We ran vdW-DF-C09 on titanium silicide (Ti3Si) in Pm-3n and found that its electronic density of states near the Fermi level (within about 0.4 eV) is 1.423 states/eV per atom.

When vanadium tantalum niobium carbide (VTa4NbC6) in P-3m1 is calculated with DFT-PBEsol, the electronic density of states near the Fermi level (within about 0.4 eV) is 0.361 states/eV per atom.

When AsGa3InSb3 in Cm is calculated with mBEEF, the electronic density of states near the Fermi level (within about 0.4 eV) is 0.400 states/eV per atom.

When a substitutional Cu impurity at the Ir site in D019 Ir3Mo (1 in 18) is calculated with HSE12s, the electronic density of states near the Fermi level (within about 0.4 eV) is 0.504 states/eV per atom.

We ran DFT-r2SCAN on MoSi2-type AlAu2 and found that its electronic density of states near the Fermi level (within about 0.4 eV) is 0.226 states/eV per atom.

When a neutral native O interstitial in potassium lithium iridium oxide (KLi6IrO6) in R-3m (28-atom cell) is calculated with DFT-HSE06, the electronic density of states near the Fermi level (within about 0.4 eV) is 0.008 states/eV per atom, the total spin magnetic moment of the cell is 4 μ_B and the maximum atom-resolved spin moment is 1.115 μ_B.

When anti-CdI2-type Ti2O in P-3m1 is calculated with BLYP, the electronic density of states near the Fermi level (within about 0.4 eV) is 0.431 states/eV per atom.

When C3Ge7Si4 in Cm is calculated with DFT-PBEsol (remark: doubtful: it relaxed to a cell whose proportions differ from the given one's by over 8%), the electronic density of states near the Fermi level (within about 0.4 eV) is 0.128 states/eV per atom.

When FeSb3Se2Te2Y8 in C2/m is calculated with DFT (LDA), the electronic density of states near the Fermi level (within about 0.4 eV) is 0.550 states/eV per atom.

We ran vdW-DF-C09 on a substitutional Ca impurity at the Mg site (next to 2 Ir, 5 La, 4 Mg and 1 Rh) in Mg-La-Ir-Rh compound Mg4La2IrRh in Amm2 (1 in 12) and found that its electronic density of states near the Fermi level (within about 0.4 eV) is 0.651 states/eV per atom.

When a neutral Al vacancy (10-fold site) in Sr-Ni-Al compound SrNi2Al9 in P6/mmm (24-atom cell) is calculated with WC, the electronic density of states near the Fermi level (within about 0.4 eV) is 0.291 states/eV per atom.

When the Mn-Ir compound MnIr3 in Pm-3m is calculated with DFT-r2SCAN, the electronic density of states near the Fermi level (within about 0.4 eV) is 0.898 states/eV per atom, the electron spin polarization in an energy window around EF is 57.43 % and the maximum atom-resolved spin moment is 3.026 μ_B.

We ran DFT-r2SCAN on a neutral Mn vacancy (next to 4 Ge and 8 Mn) in GeMn6Si in P4/mmm (32-atom cell) and found that its electronic density of states near the Fermi level (within about 0.4 eV) is 0.755 states/eV per atom, its electron spin polarization in an energy window around EF is -30.64 %, its total spin magnetic moment of the cell is 69.13 μ_B and its maximum atom-resolved spin moment is 3.308 μ_B.

We ran r2SCAN+D3(BJ) on the Nb-Mo-Pt-Al compound NbMo4PtAl2 in Pm and found that its electronic density of states near the Fermi level (within about 0.4 eV) is 0.603 states/eV per atom.

We ran MS0 on Hf substituting for In (11-fold site) in Pt2In3 in P-3m1 (16.7% Hf) and found that its electronic density of states near the Fermi level (within about 0.4 eV) is 0.277 states/eV per atom.

When Zr substituting for Hf in ScHfCoZn in P4mm (12.5% Zr) is calculated with DFT-r2SCAN, the electronic density of states near the Fermi level (within about 0.4 eV) is 0.553 states/eV per atom and the electron spin polarization in an energy window around EF is 16.39 %.